Calculated properties

compound, symmetry, method, remark, carrier thermal conductivity at 300 K according to the Wiedemann–Franz law [W m-1 K-1], Pugh's ratio B/G, speed of longitudinal sound waves [km/s], v_t [km/s], mean acoustic wave velocity [km/s], Debye temperature (Θ_D) [K], "κ_L,min [W m-1 K-1]"
tetragonal Ag3PdHf2, P4mm, r2SCAN meta-GGA, "metallic, and in good metals electrons carry most of the heat", 18, 2.86, 4.15, 2.02, 2.27, 258, 0.66
tetragonal Al3CuNd, I4mm, r2SCAN meta-GGA, "metallic, and in good metals electrons carry most of the heat", 62, 1.54, 5.77, 3.40, 3.77, 421, 0.99